Calculated properties

Formula  Symmetry  Case  Functional  Strain normal to the (010) plane [%]
LiCuGa₂Se₂S₂  C2, No. 5  +2.4% biaxial strain in the (010) plane  HSE  -2.770